Calculated properties

We ran DFT (r2SCAN) on NbTaV₂S₈ in Immm (remark: doubtful: it includes the strain energy of another functional's geometry) and found that its enthalpy of mixing ΔH_mix from the Cmmm end members VNbS₄ and VTaS₄ is 16.16 meV per atom.